Computed values

| Compound | System | Theory | Remark | Length of the activated jump [Å] | Maximum net displacement of a glass atom in the jump over the barrier [Å] | E_m of that single hop from its higher-energy site (coarser settings) [eV] | ΔE‡ for that one hop from the deeper to the shallower site (coarser settings) [eV] |
|---|---|---|---|---|---|---|---|
| amorphous phase of Y2Si2O7 | one triplet O2 molecule, at one cell's bottleneck, in a ring of 2 Y, 3 Si and 5 O atoms, centred 1.61 Å from the nearest atom of the undisturbed glass, closest contact O to O 2.32 Å | r2SCAN+rVV10 | a learned potential made the glass; bonds of the glass change; the search can miss sites where the gas takes an electron or reacts; a lower path may be missing | 5.2 | 0.6 | 1.65 | 2.06 |